First-principles data

formula  case  theory  remark  result
non-crystalline In–Ga–Zn oxide with [In]:[Ga]:[Zn] = 2:1:1  O atom (bonded to 3 In and 1 Ga at 1.92 to 2.32 Å), pristine structure from quench run 2  DFT (r2SCAN)  such values missed their lab check; a learned potential made the glass  quadrupole coupling C_Q of ¹⁷O -2.33 MHz; field-gradient asymmetry η 0.28
the gas-phase ion-pair formation e⁻ + Rh(hfac)(C2H4) → Rh(C2H4)⁺ + hfac⁻ + e⁻  hfac: hexafluoroacetylacetonato  PBE0-D3(BJ)//ωB97X-D3(BJ)  not checked against measurements  thermochemical threshold energy at 0 K 6.82 eV
non-crystalline In–Ga–Zn oxide with [In]:[Ga]:[Zn] = 4:2:3  O atom (bonded to 1 In, 1 Ga and 2 Zn; to 1 Ga and 2 Zn without the defect; 3.51 Å from the defect) at an O vacancy holding two H (charge +2; as one H on metal and a hydroxyl; the missing O was bonded to 3 In; nearest metals In at 2.1 Å, In at 2.5 Å, Zn at 2.8 Å, In at 2.9 Å and Zn at 3.4 Å)  DFT (r2SCAN)  not checked against measurements; a learned potential made the glass; without the cell's charged background, about 0.2 eV higher per unit of positive charge; with the core hole its sign may differ  initial-state O 1s binding-energy shift (relative to its element's mean in the defect-free film) 0.77 eV; initial-state O 1s binding-energy shift (relative to the same atom without the defect) 0.86 eV
N vacancy in the near-interface region of Si₃N₄ on polar-face Al₀.₂₅Ga₀.₇₅N  3.3 Å into Al₀.₂₅Ga₀.₇₅N from interface 2, N-polarity (0001̄) face of Al₀.₂₅Ga₀.₇₅N touching Si₃N₄, 1 bonds to Al and 3 to Ga  hybrid DFT (HSE06)  one site in one model  net spin moment (charge state -1) 0.00 μB; shortest distance across the vacancy, Ga-Ga (charge state -1) 2.97 Å
Si-doped polar orthorhombic HfO₂ (Pca2₁) with Si on 6.25% of cation sites  stress-free, one Hf₃₀Si₂O₆₄ SQS, monodomain, 1 = long axis, 3 = polarization direction with fluorite as the nonpolar reference  r2SCAN+rVV10  -  clamped-ion piezoelectric constant e33 0.52 C/m²; internal-strain part of the piezoelectric constant e33 -2.45 C/m²; clamped-ion elastic constant C33 467 GPa
adsorbed TaBr₅ on hydroxylated alpha-Al₂O₃(0001), 15.3 bridging OH/nm²  non-dissociative adsorption, θ = 0.73 nm⁻²  rev-vdW-DF2//r2SCAN+rVV10  not checked against measurements; at best metastable, as a reacted form is lower in r2SCAN+rVV10; a bond of the surface opens  adsorption energy (negative if bound) -1.04 eV
non-crystalline In–Ga–Zn oxide with [In]:[Ga]:[Zn] = 5:1:3  In atom (with a share of the trapped electrons; neighbours O at 2.26, 2.32, 2.47 and 2.51 Å; nearest metal Ga at 3.12 Å; 3.08 Å from the defect) at interstitial H (charge -1; as a hydroxyl; nearest metals Zn at 2.4 Å, In at 2.5 Å, In at 2.6 Å, In at 2.9 Å and In at 3.1 Å)  LAK on r2SCAN geometries  such values missed their lab check, which had only other elements; a learned potential made the glass; it may ionize in a larger cell; metals trap two of the electrons, and in HSE06 such forms are almost never as stable as charge +1; includes a lasting rearrangement of the glass  quadrupole coupling C_Q of ¹¹⁵In -220 MHz; field-gradient asymmetry η 0.41
TiCl₂ on the Si-terminated (111) surface of C54-phase TiSi₂  -  RPBE//rev-vdW-DF2  the same calculation in rev-vdW-DF2 missed its lab check; some starts fell apart, so it may be short-lived  formation energy (against Ti(s), HCl(g) and H2(g)) -2.88 eV
dissociative ionization of gaseous BaI₂ into BaI + I⁺ + 2 e⁻ by electron impact  -  ωB97M-V//ωB97X-D3(BJ)  not checked against measurements  thermochemical threshold energy at 0 K 14.15 eV
gas-phase reaction NbCl4(OtBu) → NbCl4 + OtBu  -  PBE0-D3(BJ)  -  Nb-O distance to the leaving ligand in the reactant 1.782 Å; total Wiberg-Mayer bond order to the leaving ligand 1.29; relaxed force constant of the bond that breaks 514 N/m; Bader charge on the leaving ligand in the reactant -0.36 e; electronic dissociation energy to unrelaxed fragments 473 kJ/mol
first intermediate in the aqueous cleavage of the Si-N bond of SiF3-NH2 (a cluster model of silicon nitride) by HF with H3O⁺  3 further explicit waters, etchant at 1 mol/L, its parts already together, associative path; at this point: adduct  B3LYP-D4/C-PCM  -  Si-N distance (bond to the leaving group) 1.904 Å
rearranged SrI₂⁺ → SrI + I⁺ (gas phase)  -  ωB97M-V//ωB97X-D3(BJ)  not checked against measurements  dissociation energy at 0 K 5.81 eV